{"formula": "Ti3Co3Ge2Si", "sg": "P-6", "xc": "DFT-PBEsol", "density of electronic states g(E) within roughly 0.2 eV on either side of the Fermi level [states/eV per atom]": 0.765}
{"formula": "SnMoTe4", "sg": "P3m1", "xc": "DFT (LDA)", "density of electronic states g(E) within roughly 0.2 eV on either side of the Fermi level [states/eV per atom]": 0.658}
{"formula": "Sc2Ni2N3I3", "sg": "P-6m2", "xc": "PW91", "density of electronic states g(E) within roughly 0.2 eV on either side of the Fermi level [states/eV per atom]": 0.317}
{"formula": "CaCdZnSb2", "sg": "P3m1", "case": "biaxially strained by +1% in the (0001) plane", "xc": "DFT-PBEsol", "density of electronic states g(E) within roughly 0.2 eV on either side of the Fermi level [states/eV per atom]": 0.044, "E(ε) − E(0) [meV/atom]": 1.273, "average in-plane stress (σ_xx + σ_yy)/2 (tensile > 0) [GPa]": 0.894}
{"formula": "TiAl2", "sg": "Cmmm", "xc": "LAK", "density of electronic states g(E) within roughly 0.2 eV on either side of the Fermi level [states/eV per atom]": 0.376}
{"formula": "WTiS3Se", "sg": "P3m1", "case": "in the unit cell of WSnS3Se", "xc": "DFT (r2SCAN)", "density of electronic states g(E) within roughly 0.2 eV on either side of the Fermi level [states/eV per atom]": 0.348}
{"formula": "In3NiSn", "sg": "Cm", "xc": "DFT-PBE", "density of electronic states g(E) within roughly 0.2 eV on either side of the Fermi level [states/eV per atom]": 0.518}
{"formula": "TiTa2NbC4", "sg": "Cmmm", "case": "biaxially strained by -0.8% in the (001) plane", "xc": "DFT-PBE", "density of electronic states g(E) within roughly 0.2 eV on either side of the Fermi level [states/eV per atom]": 0.322, "E(ε) − E(0) [meV/atom]": 2.879, "average in-plane stress (σ_xx + σ_yy)/2 (tensile > 0) [GPa]": -5.317}
{"formula": "InGaAsBi", "sg": "Pmm2", "xc": "DFT (LDA)", "remark": "doubtful", "density of electronic states g(E) within roughly 0.2 eV on either side of the Fermi level [states/eV per atom]": 0.061}
{"formula": "VWO5", "sg": "I4mm", "case": "pressure: 6 GPa", "xc": "DFT (r2SCAN)", "density of electronic states g(E) within roughly 0.2 eV on either side of the Fermi level [states/eV per atom]": 0.303}
{"formula": "CoPtPd2Si4", "sg": "Pm", "case": "+2% uniaxial strain along [010], other dimensions held", "xc": "DFT-PBEsol", "density of electronic states g(E) within roughly 0.2 eV on either side of the Fermi level [states/eV per atom]": 0.288, "E(ε) − E(0) [meV/atom]": 3.652, "applied uniaxial stress (σ > 0 for tension) [GPa]": 4.279}
{"formula": "ScNbS4", "sg": "P-6m2", "xc": "optB88-vdW", "density of electronic states g(E) within roughly 0.2 eV on either side of the Fermi level [states/eV per atom]": 0.633}
{"formula": "WCrCN", "sg": "I-4m2", "case": "at 4 GPa", "xc": "DFT-PBE", "density of electronic states g(E) within roughly 0.2 eV on either side of the Fermi level [states/eV per atom]": 0.605, "DOS spin polarization near E_F [%]": 20.73, "largest local magnetic moment (spin contribution) [μB]": 2.183}
{"formula": "ZrMoSi", "sg": "P-62m", "xc": "DFT (r2SCAN)", "density of electronic states g(E) within roughly 0.2 eV on either side of the Fermi level [states/eV per atom]": 1.014}
{"formula": "In4Sb3N", "sg": "P-43m", "xc": "rVV10", "density of electronic states g(E) within roughly 0.2 eV on either side of the Fermi level [states/eV per atom]": 0.445}
{"formula": "GaTe", "sg": "F-43m", "xc": "DFT (r2SCAN)", "density of electronic states g(E) within roughly 0.2 eV on either side of the Fermi level [states/eV per atom]": 0.846, "average v_F [10⁵ m/s]": 4.279}